Computed values

gaseous ZnCl(NHiPr) by PBE0-D3(BJ) => r(Zn-Cl) between the central atom and the ligand 2.077 Å, r(Zn-N) between the central atom and the ligand 1.800 Å, IAO atomic charge at the Zn centre 1.32 e, q(Zn) of the central atom from Bader analysis 1.07 e
amorphous InGaZnO_x (In/Ga/Zn molar ratio 1/3/2), Ga atom (neighbours O at 1.80, 1.87 and 1.92 Å; nearest metal Ga at 2.95 Å; 1.87 Å from the defect) with the most spin in its sphere at an O vacancy (charge +1; the missing O was bonded to 1 In, 1 Ga and 1 Zn; nearest metals Zn at 1.7 Å, Ga at 1.9 Å, In at 2.6 Å, Ga at 3.0 Å and Ga at 3.0 Å) by HSE06 on r²SCAN geometries (remark: a learned potential made the glass; this form is never the stable one in HSE06) => s-projected atomic spin population (PAW sphere) 0.092 electrons, p component of the local spin magnetization in the PAW sphere 0.102 electrons, local d spin magnetization in the PAW sphere 0.011 electrons
Si0.5Ge0.5(100), with OH on each dimer's Si and H on its Ge, on alternate sides of the row, reaction Ge-H* + SiMe3(NMe2) → Ge-SiMe3* + HNMe2 (SiMe3(NMe2) = (dimethylamino)trimethylsilane), 10 Pa gas pressure, 1.22 nm² cell by transition-state theory on optB88-vdW//r²SCAN+rVV10 (remark: r2SCAN+rVV10 missed its lab check on sticking probabilities; one random arrangement of the alloy; with estimated vibrations) => common logarithm of the net per-site reaction rate in s⁻¹ at 150 °C, competition from other reactions ignored -6.3, common logarithm of the net per-site reaction rate in s⁻¹ at 250 °C, competition from other reactions ignored -5.5, common logarithm of the net per-site reaction rate in s⁻¹ at 350 °C, competition from other reactions ignored -5.0, common logarithm of the net per-site reaction rate in s⁻¹ at 450 °C, competition from other reactions ignored -4.6
gaseous SeH(tBu)⁺, doublet, cation of: (tert-butyl)hydridoselenium by ωB97X-D3(BJ) => E_ZPE 3.523 eV
α-AlF3, F-site Si by DD-RSH-CAM (remark: the host's gap may be too wide) => (0/1+) charge transition level above the VBM 10.45 eV, (0/1+) charge transition level below the CBM 5.07 eV, (1-/0) charge transition level above the VBM 11.65 eV, (1-/0) charge transition level below the CBM 3.87 eV
monoclinic ZrO2(-111) with a bridging hydroxyl coverage of 4.5 OH/nm², reaction O-H* + GaMe3 → O-GaMe2* + CH4 (first ligand exchange), 1.33 nm² simulation cell by ωB97M-V//r²SCAN+rVV10 (remark: r2SCAN+rVV10 missed its lab check on barriers) => Ea (relative to the adsorbed state) 1.16 eV, apparent activation energy (TS relative to the separated reactants) -0.21 eV, ΔE‡_rev (adsorbed products) 1.04 eV
NH3 on Ti5Si3(0001) with mixed Si/Ti termination, periodic surface cell of 1.44 square nanometres by RPBE//rev-vdW-DF2 (remark: not checked against measurements; the program warned about an electronic state) => average adsorption energy per adsorbate at a coverage of 0.7 nm⁻² (negative if bound) -0.83 eV
bare molybdenum(110), reaction C4H9S* → C4H8 + SH* at a full inhibitor layer of butanethiol (bound by BuSH → C4H9S* + ½ H2; 5.9 per nm²), 1.54 nm² periodic slab model by transition-state theory on optB88-vdW//r²SCAN+rVV10 (remark: r2SCAN+rVV10 missed its lab check on layers' densities and losses; a higher saddle may lie on the way; the loss may only thin the layer; with estimated vibrations) => common logarithm of the net per-site reaction rate in s⁻¹ at 150 °C, competition from other reactions ignored -7.1, common logarithm of the net per-site reaction rate in s⁻¹ at 250 °C, competition from other reactions ignored -3.2, common logarithm of the net per-site reaction rate in s⁻¹ at 350 °C, competition from other reactions ignored -0.6, common logarithm of the net per-site reaction rate in s⁻¹ at 450 °C, competition from other reactions ignored 1.3
Al(hfac)Cl2 adsorbed on Al-terminated θ-CuAl2(001), hfac: hexafluoroacetylacetonate by detailed balance with unit sticking on RPBE//rev-vdW-DF2 (remark: the same calculation in rev-vdW-DF2 missed its lab check on binding energies) => log₁₀ of the desorption rate coefficient in s⁻¹ at 200 °C 11.0, log₁₀ of the desorption rate coefficient in s⁻¹ at 300 °C 12.4, log₁₀ of the desorption rate coefficient in s⁻¹ at 400 °C 13.3
amorphous InGaZnO_x (In/Ga/Zn molar ratio 1/1/2), O atom (neighbours Ga at 1.83 Å (which has 4 O), Ga at 1.90 Å (4 O), Zn at 1.92 Å (3 O); 2.69 Å from the defect) at an O vacancy holding two H (charge +1; as two H on metals; the missing O was bonded to 1 Ga and 2 Zn; nearest metals Ga at 1.9 Å, Zn at 2.0 Å, Zn at 2.2 Å, Zn at 3.2 Å and Ga at 3.3 Å) by LAK on r²SCAN geometries (remark: a learned potential made the glass; the structure isn't a minimum in HSE06; this form is never the stable one in HSE06) => isotropic component of the ¹⁷O hyperfine tensor -12.0 MHz, principal ¹⁷O HFCC (smallest in magnitude) -0.6 MHz, intermediate-magnitude principal value of the ¹⁷O hyperfine tensor -0.8 MHz, ¹⁷O hyperfine principal value (largest in magnitude) -34.7 MHz
amorphous SiO2 with 4.1 OH/nm², reaction [C4H10O3P]* + Ru(tmm)(CO)3 → [C4H10O3P]Ru(tmm)(CO)2* + CO (Ru(tmm)(CO)3 = tricarbonyl(trimethylenemethane)ruthenium) at a full inhibitor layer of butylphosphonic acid (bound by BuPO3H2 + OH* → PC4H10O3* + H2O; 3.4 per nm²), 1.45 nm² periodic slab model by optB88-vdW//r²SCAN+rVV10 (remark: not checked against measurements; an unconfirmed saddle; one patch of a glass that a learned potential made; the slab has a lower form) => apparent barrier (transition state vs. separated reactants) 0.82 eV, activation energy Ea referenced to the adsorbed state 1.79 eV
amorphous HfO2 with 6.7 OH/nm², tetrakis(dimethylamido)hafnium adsorbed on a full inhibitor layer of bis(dimethylamino)dimethylsilane (bound by SiMe2(NMe2)2 + H* → SiC4H12N* + C2H7N; 1.7 per nm²), less one molecule per cell,, 10 Pa gas pressure, 1.19 nm² cell by transition-state theory on r²SCAN+rVV10 (remark: not checked against measurements; one patch of a glass that a learned potential made; with estimated vibrations) => base-10 logarithm of the equilibrium fractional coverage of the intact adsorbate at 250 °C, without reactions -2.1
Al(iPr-amd)I2* → AlI2* + iPr-amd* on Al/Co-terminated CoAl(110), iPr-amd: N,N'-diisopropylacetamidinate by rev-vdW-DF2 (remark: this method missed its lab check; an adsorbate has partly split; only an estimate, as no saddle converged; further bonds break past the saddle) => activation energy from the adsorbed reactant 3.51 eV
diamond cubic Si, Mg on a lattice site, charge -1, spin 1/2, about C3v symmetry, nucleus: Si with 4 Si at 2.32 to 2.36 Å, 2.32 Å from the atom with the most spin, mean of 3 alike by r²SCAN on HSE06 geometries => spin density integrated over the atom's Voronoi cell 0.018 electrons
TiN(111), with a full layer of O in the places of the next N, after adsorbing 6.5 F per nm², in-plane supercell area: 0.93 nm2 by r²SCAN+rVV10 (remark: a rebuilt layer, which a real surface needn't reach) => number of broken back bonds per cell 9
gaseous OsF5⁻, anion of: osmium pentafluoride by ωB97M-V//ωB97X-D3(BJ) => ground state multiplicity M 5
reaction dmbd* + O* → CH3C(CH)C(CH2)CH3* + OH* on Ru(0001), dmbd: 2,3-dimethylbutadiene by r²SCAN+rVV10//rev-vdW-DF2 (remark: not checked against measurements) => reaction energy for separately adsorbed reactants and products 0.34 eV
isolated neutral N–Lu diatomic system, lowest electronic state found, classical scattering, repulsive part of the potential, vs. center-of-mass energy by scalar-relativistic CCSD(T) (remark: not checked against measurements; less sure, as one determinant describes the pair poorly) => cross section for momentum transfer at an energy of 100 eV 2.59 Å², cross section for momentum transfer at an energy of 300 eV 1.62 Å², cross section for momentum transfer at an energy of 1000 eV 0.833 Å², cross section for momentum transfer at an energy of 3000 eV 0.398 Å²
amorphous InGaZnO4, O atom (bonded to 2 In and 1 Ga; 2.79 Å from the defect) at an O vacancy (charge 0; the missing O was bonded to 2 Ga and 1 Zn; nearest metals Ga at 1.4 Å, Ga at 1.5 Å, Zn at 2.8 Å, In at 2.9 Å and In at 3.4 Å) by LAK on r²SCAN geometries (remark: such values missed their lab check; a learned potential made the glass; includes a lasting rearrangement of the glass) => C_Q (e²qQ/h) of ¹⁷O 4.52 MHz
rock salt Al0.67Sc0.33N with compensating vacancies on 4.17% of the cation sites and compensating vacancies on 4.17% of the N sites, stress-free, one quasi-random Al30Sc16N46 cell by r²SCAN+rVV10 => cell volume normalised by the number of cation sites 18.85 Å3
Ta(NH3)Cl5* → Ta(HCl)(NH2)Cl4* on the N-terminated ε-TaN(10-11) surface by rev-vdW-DF2 (remark: this method puts whole depositions too far uphill) => reaction energy for separately adsorbed reactants and products 3.08 eV
Al (Fm-3m), Ru-O pair (Ru on Al's site and interstitial O), supercell: 108 sites, separation: 2.23 Å, shared host neighbors: none, Al neighbors of O: 3 by DFT-r2SCAN => change in total relaxation volume on association of the two defects 3.8 Å3, largest displacement among the host lattice atoms 0.13 Å, partial charge on ruthenium from Bader analysis -3.04 e, closest Ru-Al contact 2.54 Å, offset Δr(Ru) from the lattice site 0.37 Å, partial charge on oxygen from Bader analysis -1.72 e
gaseous C2N2, name: cyanogen by CCSD(T)//ωB97X-D3(BJ) (remark: not checked against measurements) => anion vertical electron detachment energy (VEDE) 0.44 eV
WCl3 (R-3) by rev-vdW-DF2 (remark: not checked against measurements; has imaginary modes; open d shells are described poorly without a U) => heat of formation -0.95 eV/atom